Computed values

Q: What does r2SCAN meta-GGA give for a Ga atom (bonded to 4 O; 3.75 Å from the defect) at an O vacancy (charge +2; the missing O was bonded to 1 In, 1 Ga and 1 Zn; nearest metals Zn at 1.7 Å, In at 2.1 Å, Ga at 2.9 Å, Zn at 3.2 Å and Zn at 3.5 Å) in a-InGaZnO4 cooled at a rate of 270 × 10¹² K/s (remark: such values missed their lab check; a learned potential made the glass; includes a lasting rearrangement of the glass)?
A: The ⁷¹Ga quadrupolar coupling constant C_Q is 12.1 MHz and the asymmetry parameter η of the electric field gradient tensor is 0.69.